Simulation summary

compound & space group & case & theory & remark & result \\
\hline
Sn$_{2}$GeSi (010) & Ama2 & H-capped slab of thickness 12.1 Å & optB88-vdW & doubtful: it includes the strain energy of another functional's geometry & excess energy per unit surface area vs. the bulk and free H$_{2}$ molecules 0.594 J/m^2 \\
Sn$_{3}$Ge$_{3}$Si$_{4}$ & Imm2 & - & HSE06 & - & computed band gap 0.48 eV \\
Al$_{6}$Pd$_{4}$Ca & P$\bar{6}$m2 & neutral vacancy on the Pd sublattice (9-fold site), 33 atoms per supercell & HISS & - & density of states within about 0.4 eV of the Fermi energy 0.278 states/eV per atom \\
CoRuLaB$_{2}$ & I$\bar{4}$m2 & neutral B antisite on the Ru site, relative to the pure elements, supercell of 25 atoms & MACE-MPA-0 (machine-learned potential) & - & energy of formation 2.00 eV \\
Nb3Au2 & I4/mmm & Fe substituting for Au, 1 in 10 & HSE06 & doubtful: it includes the strain energy of another functional's geometry & substitution energy E$_{sub}$ 1.00 eV \\
Pb$_{2}$K$_{2}$AsSb & P3m1 & Se-on-Sb substitution, site fraction 1/4 & revTPSS & doubtful: it includes the strain energy of another functional's geometry & substitution energy E$_{sub}$ -0.78 eV \\
AgAl$_{8}$Ti$_{2}$W & P4mm & cadmium on the aluminum site (next to 8 Al and 4 W), 1 in 16 & MS2 & doubtful: it includes the strain energy of another functional's geometry & substitution energy E$_{sub}$ 0.79 eV \\
AlPt$_{2}$ & Fm$\bar{3}$m & Cu-on-Pt substitution, site fraction 1/16 & r²SCAN & - & density of states within about 0.4 eV of the Fermi energy 0.248 states/eV per atom \\